Task: estimate the r2SCAN+rVV10 result for NaYIn2Br6 in R3, no. 146.
Answer: energy separation between the two highest valence bands 0.02 eV

Task: estimate the r²SCAN result for P4ON6 in Pnnm, no. 58.
Answer: energy separation between the two highest valence bands 0.00 eV

Task: estimate the r2SCAN+rVV10 result for C12H24CaCl2N6O7 in C2, no. 5.
Answer: energy separation between the two highest valence bands 0.00 eV

Q: What does r²SCAN give for FrBe2(BO3)F2 in R32, no. 155?
A: The energy separation between the two highest valence bands is 0.00 eV.

Task: estimate the r²SCAN result for CsGa3(SeO3)2F6 in P63mc, no. 186.
Answer: energy separation between the two highest valence bands 0.00 eV

Q: What does r2SCAN+rVV10 give for Rb5H4Cl in Immm, no. 71?
A: The energy separation between the two highest valence bands is 0.07 eV.

Q: What does r²SCAN give for calcium oxide (CaO) in P63/mmc, no. 194?
A: The energy separation between the two highest valence bands is 0.00 eV.

Task: estimate the r²SCAN result for BaAg2TiS4 in I222.
Answer: energy separation between the two highest valence bands 1.58 eV